compound & space group & method & result \\
\hline
YPdGe$_2$ & Immm, orthorhombic & DFT (r2SCAN) & interband contribution to ε$_2$ at 0.5 eV 47; interband contribution to ε$_2$ at 0.75 eV 31; interband contribution to ε$_2$ at 1 eV 21; interband contribution to ε$_2$ at 1.25 eV 24; interband contribution to ε$_2$ at 1.5 eV 24; interband contribution to ε$_2$ at 2 eV 20 \\
AgZn$_{14}$Ga & Amm2, orthorhombic & DFT (r2SCAN) & interband contribution to ε$_2$ at 0.5 eV 62; interband contribution to ε$_2$ at 0.75 eV 20; interband contribution to ε$_2$ at 1 eV 12; interband contribution to ε$_2$ at 1.25 eV 21; interband contribution to ε$_2$ at 1.5 eV 57; interband contribution to ε$_2$ at 2 eV 46 \\
Ir2InB2 & I4/mmm & DFT (r2SCAN) & interband contribution to ε$_2$ at 3 eV 16; interband contribution to ε$_2$ at 5 eV 14 \\
In$_8$As & I4/mmm, tetragonal & DFT (r2SCAN) & interband contribution to ε$_2$ at 0.5 eV 199; interband contribution to ε$_2$ at 0.75 eV 127; interband contribution to ε$_2$ at 1 eV 81; interband contribution to ε$_2$ at 1.25 eV 56; interband contribution to ε$_2$ at 1.5 eV 41; interband contribution to ε$_2$ at 2 eV 23 \\
CaRu$_2$B$_2$ & I4/mmm, tetragonal & DFT (r2SCAN) & interband contribution to ε$_2$ at 0.5 eV 28; interband contribution to ε$_2$ at 0.75 eV 15; interband contribution to ε$_2$ at 1 eV 9.9; interband contribution to ε$_2$ at 1.25 eV 8.4; interband contribution to ε$_2$ at 1.5 eV 7.6; interband contribution to ε$_2$ at 2 eV 9.8 \\
Sc$_4$Ni$_2$InSi$_4$ & C2/m, monoclinic & DFT (r2SCAN) & interband contribution to ε$_2$ at 3 eV 14; interband contribution to ε$_2$ at 5 eV 9.6 \\
Mg$_3$Si$_2$ & P4$_3$2$_1$2, tetragonal & DFT (r2SCAN) & interband contribution to ε$_2$ at 0.5 eV 33; interband contribution to ε$_2$ at 0.75 eV 50; interband contribution to ε$_2$ at 1 eV 55; interband contribution to ε$_2$ at 1.25 eV 53; interband contribution to ε$_2$ at 1.5 eV 39; interband contribution to ε$_2$ at 2 eV 33 \\
Mg2Ag2Zn & C2/m & DFT (r2SCAN) & interband contribution to ε$_2$ at 0.5 eV 54; interband contribution to ε$_2$ at 0.75 eV 15; interband contribution to ε$_2$ at 1 eV 8.6; interband contribution to ε$_2$ at 1.25 eV 10; interband contribution to ε$_2$ at 1.5 eV 16; interband contribution to ε$_2$ at 2 eV 20 \\
La$_4$Al$_{13}$ & C2/m, monoclinic & DFT (r2SCAN) & interband contribution to ε$_2$ at 3 eV 15; interband contribution to ε$_2$ at 5 eV 7.1 \\
YSc$_4$Al$_5$ & P4/mmm, tetragonal & DFT (r2SCAN) & interband contribution to ε$_2$ at 3 eV 15; interband contribution to ε$_2$ at 5 eV 5.4 \\
SrMg$_3$In$_2$ & C2/m, monoclinic & DFT (r2SCAN) & interband contribution to ε$_2$ at 0.5 eV 42; interband contribution to ε$_2$ at 0.75 eV 40; interband contribution to ε$_2$ at 1 eV 34; interband contribution to ε$_2$ at 1.25 eV 28; interband contribution to ε$_2$ at 1.5 eV 26; interband contribution to ε$_2$ at 2 eV 23 \\
Y$_3$Sc$_3$CuTe$_2$ & P$\bar{6}$2m, hexagonal & DFT (r2SCAN) & interband contribution to ε$_2$ at 0.5 eV 44; interband contribution to ε$_2$ at 0.75 eV 30; interband contribution to ε$_2$ at 1 eV 18; interband contribution to ε$_2$ at 1.25 eV 21; interband contribution to ε$_2$ at 1.5 eV 17; interband contribution to ε$_2$ at 2 eV 13 \\
Sc2MnSi2 & P4/mbm & DFT (r2SCAN) & interband contribution to ε$_2$ at 3 eV 11; interband contribution to ε$_2$ at 5 eV 8.9 \\
HfRuRhZn & Pmmm, orthorhombic & DFT (r2SCAN) & interband contribution to ε$_2$ at 0.5 eV 56; interband contribution to ε$_2$ at 0.75 eV 37; interband contribution to ε$_2$ at 1 eV 23; interband contribution to ε$_2$ at 1.25 eV 18; interband contribution to ε$_2$ at 1.5 eV 14; interband contribution to ε$_2$ at 2 eV 15 \\
Sc$_3$Ru$_2$Ga & P4/mmm, tetragonal & DFT (r2SCAN) & interband contribution to ε$_2$ at 0.5 eV 66; interband contribution to ε$_2$ at 0.75 eV 25; interband contribution to ε$_2$ at 1 eV 12; interband contribution to ε$_2$ at 1.25 eV 9.1; interband contribution to ε$_2$ at 1.5 eV 16; interband contribution to ε$_2$ at 2 eV 16 \\
SrAu$_2$Si$_2$ & P4/nmm, tetragonal & DFT (r2SCAN) & interband contribution to ε$_2$ at 0.5 eV 55; interband contribution to ε$_2$ at 0.75 eV 29; interband contribution to ε$_2$ at 1 eV 19; interband contribution to ε$_2$ at 1.25 eV 19; interband contribution to ε$_2$ at 1.5 eV 15; interband contribution to ε$_2$ at 2 eV 12 \\
Mg$_2$Au$_2$Al & P4/mbm, tetragonal & DFT (r2SCAN) & interband contribution to ε$_2$ at 3 eV 3.7; interband contribution to ε$_2$ at 5 eV 2.9 \\
Ti3CrIr2 & Cmmm & DFT (r2SCAN) & interband contribution to ε$_2$ at 0.5 eV 41; interband contribution to ε$_2$ at 0.75 eV 31; interband contribution to ε$_2$ at 1 eV 30; interband contribution to ε$_2$ at 1.25 eV 35; interband contribution to ε$_2$ at 1.5 eV 42; interband contribution to ε$_2$ at 2 eV 40 \\
La4Rh2Ag5 & P2/m & DFT (r2SCAN) & interband contribution to ε$_2$ at 3 eV 10; interband contribution to ε$_2$ at 5 eV 5.8 \\
YZr$_2$Cu & P4mm, tetragonal & DFT (r2SCAN) & interband contribution to ε$_2$ at 0.5 eV 62; interband contribution to ε$_2$ at 0.75 eV 60; interband contribution to ε$_2$ at 1 eV 51; interband contribution to ε$_2$ at 1.25 eV 43; interband contribution to ε$_2$ at 1.5 eV 29; interband contribution to ε$_2$ at 2 eV 19 \\
Sc$_2$Ir$_3$Si$_4$ & Cmce, orthorhombic & DFT (r2SCAN) & interband contribution to ε$_2$ at 3 eV 12; interband contribution to ε$_2$ at 5 eV 10 \\
Ca$_3$Cu$_2$Au$_4$ & C2/m, monoclinic & DFT (r2SCAN) & interband contribution to ε$_2$ at 3 eV 6.8; interband contribution to ε$_2$ at 5 eV 4.4 \\
Ca2NiIr3As4 & P-4m2 & DFT (r2SCAN) & interband contribution to ε$_2$ at 0.5 eV 66; interband contribution to ε$_2$ at 0.75 eV 51; interband contribution to ε$_2$ at 1 eV 26; interband contribution to ε$_2$ at 1.25 eV 29; interband contribution to ε$_2$ at 1.5 eV 20; interband contribution to ε$_2$ at 2 eV 10 \\
NbPt$_6$In & P4/mmm, tetragonal & DFT (r2SCAN) & interband contribution to ε$_2$ at 3 eV 23; interband contribution to ε$_2$ at 5 eV 7.2 \\